Calculated properties

We ran HSE06 with r2SCAN's spin-orbit shift on 1L-HfSe2/1L-CdPSe3 and found that its computed band gap of CdPSe3 is 2.37 eV and its computed band gap of HfSe2 is 1.13 eV.
We ran HSE06 with r2SCAN's spin-orbit shift on 1L-GeBi2Te4/1L-SnSe2 and found that its computed band gap of SnSe2 is 1.45 eV.
When 1L-HfSe2/1L-MoxW1−xSe2 (x = 0.75) is calculated with HSE06 with r2SCAN's spin-orbit shift, the computed band gap of Mo0.75W0.25Se2 is 1.78 eV and the computed band gap of HfSe2 is 1.13 eV.
When 1L-Bi2Te2Se/1L-MoTe2 is calculated with HSE06 with r2SCAN's spin-orbit shift (remark: unreliable, as it has next to no gap), the computed band gap of MoTe2 is 1.37 eV.
When 1L-HfS2/1L-BiI3 is calculated with HSE06 with r2SCAN's spin-orbit shift, the computed band gap of BiI3 is 2.16 eV and the computed band gap of HfS2 is 2.01 eV.
We ran HSE06 with r2SCAN's spin-orbit shift on 1L-MoxW1−xTe2 (x = 0.5)/1L-PtSe2 and found that its computed band gap of PtSe2 is 1.74 eV and its computed band gap of Mo0.5W0.5Te2 is 1.29 eV.
When 1L-Mg(OH)2/1L-SiH is calculated with HSE06 with r2SCAN's spin-orbit shift, the computed band gap of SiH is 2.91 eV and the computed band gap of Mg(OH)2 is 4.69 eV.
We ran HSE06 with r2SCAN's spin-orbit shift on 1L-antimonene/1L-BiTeCl (remark: unreliable, as it has next to no gap) and found that its computed band gap of BiTeCl is 1.54 eV and its computed band gap of antimonene is 1.47 eV.
When CdCl2 on In2Se3-tet is calculated with HSE06 with r2SCAN's spin-orbit shift, the computed band gap of In2Se3-tet is 1.50 eV and the computed band gap of CdCl2 is 5.39 eV.
We ran HSE06 with r2SCAN's spin-orbit shift on phosphorene on WS2 and found that its computed band gap of WS2 is 2.04 eV and its computed band gap of phosphorene is 1.55 eV.
We ran HSE06 with r2SCAN's spin-orbit shift on MoSeTe on MoSSe and found that its computed band gap of MoSSe is 1.94 eV and its computed band gap of MoSeTe is 1.59 eV.
We ran HSE06 with r2SCAN's spin-orbit shift on arsenene on GeH and found that its computed band gap of GeH is 1.95 eV and its computed band gap of arsenene is 2.12 eV.
We ran HSE06 with r2SCAN's spin-orbit shift on CaI2 on HfSSe and found that its computed band gap of HfSSe is 1.41 eV and its computed band gap of CaI2 is 4.65 eV.
We ran HSE06 with r2SCAN's spin-orbit shift on 1L-ZrSe2/1L-PtSeS and found that its computed band gap of PtSeS is 2.11 eV and its computed band gap of ZrSe2 is 1.08 eV.
We ran HSE06 with r2SCAN's spin-orbit shift on 1L-antimonene/1L-ZrNCl and found that its computed band gap of ZrNCl is 2.88 eV and its computed band gap of antimonene is 1.47 eV.
When PdS2 on In2Se3-up is calculated with HSE06 with r2SCAN's spin-orbit shift, the computed band gap of In2Se3-up is 1.50 eV and the computed band gap of PdS2 is 2.21 eV.
We ran HSE06 with r2SCAN's spin-orbit shift on 1L-MoxW1−xS2 (x = 0.75)/1L-MoSi2N4 and found that its computed band gap of MoSi2N4 is 2.40 eV and its computed band gap of Mo0.75W0.25S2 is 2.06 eV.
We ran HSE06 with r2SCAN's spin-orbit shift on 1L-PtTe2/1L-MoO3 (remark: unreliable, as it has next to no gap) and found that its computed band gap of MoO3 is 3.04 eV and its computed band gap of PtTe2 is 0.646 eV.
When 1L-HfNCl/1L-PtTeSe is calculated with HSE06 with r2SCAN's spin-orbit shift, the computed band gap of PtTeSe is 1.13 eV and the computed band gap of HfNCl is 3.37 eV.
When 1L-BN/1L-antimonene is calculated with HSE06 with r2SCAN's spin-orbit shift, the computed band gap of antimonene is 1.47 eV and the computed band gap of BN is 5.65 eV.
When Mo0.5W0.5Te2 on PtSSe is calculated with HSE06 with r2SCAN's spin-orbit shift, the computed band gap of PtSSe is 2.11 eV and the computed band gap of Mo0.5W0.5Te2 is 1.29 eV.
We ran HSE06 with r2SCAN's spin-orbit shift on 1L-MoSe2/1L-PtSTe and found that its computed band gap of PtSTe is 1.23 eV and its computed band gap of MoSe2 is 1.79 eV.
When HfNI on InSe is calculated with HSE06 with r2SCAN's spin-orbit shift, the computed band gap of InSe is 2.39 eV and the computed band gap of HfNI is 1.37 eV.
When 1L-Bi2Te2S/1L-MoTeS is calculated with HSE06 with r2SCAN's spin-orbit shift, the computed band gap of MoTeS is 1.49 eV.